First-principles data

| Compound | Symmetry | Theory | Remark | Formation energy per atom [eV per atom] |
|---|---|---|---|---|
| intermetallic Ca3ZrPd4 | P4/mmm, tetragonal | r2SCAN | - | -0.7 |
| intermetallic Ti3NbAl12 | Im-3m, cubic | MACE-MPA-0 (machine-learned potential) | - | -0.4 |
| intermetallic Ta5Mo2 | C2/m, monoclinic | r²SCAN+SOC | doubtful: it includes the strain energy of another functional's geometry | -0.1 |
| intermetallic Co5Ni3Ag2 | P3m1, trigonal | optB86b-vdW | doubtful: it includes the strain energy of another functional's geometry | 0.2 |
| intermetallic Hf2Pt3 | I4/mmm, tetragonal | r2SCAN | - | -1.2 |
| lanthanum manganese gallium sulfide (La3MnGaS7) | P63, hexagonal | MACE-MPA-0 (machine-learned potential) | not the ground state | -1.7 |
| intermetallic La2Y2Al3Ga | P-4m2, tetragonal | revTPSS | doubtful: it includes the strain energy of another functional's geometry | -0.4 |
| intermetallic HfZrPt12Ag2 | I4/mmm, tetragonal | PET-OMat-S (machine-learned potential) | - | -0.6 |
| titanium zirconium molybdenum carbide (Ti2ZrMoC4) | R3m, rhombohedral | LDA | doubtful: it includes the strain energy of another functional's geometry | -0.7 |
| Ge2InKO6 | C2/c, monoclinic | PBEsol | - | -1.8 |
| Mg3S2Te | Cm | LDA | doubtful: it includes the strain energy of another functional's geometry | -1.3 |
| AlCl10H4In | P1, triclinic | LDA | doubtful: it includes the strain energy of another functional's geometry | -1.1 |
| Ag6Cu3Al5Sn | Fmm2 | MACE-MPA-0 (machine-learned potential) | doubtful: it includes the strain energy of another functional's geometry | 0.1 |
| niobium selenide (Nb5Se4) | I4/m, tetragonal | r²SCAN+SOC | doubtful: it includes the strain energy of another functional's geometry | -0.8 |
| BaPd2GaSb | P4/nmm | LDA | doubtful: it includes the strain energy of another functional's geometry | -0.8 |
| indium bismuth telluride (In2BiTe) | Cmcm, orthorhombic | PET-OMat-S (machine-learned potential) | - | -0.1 |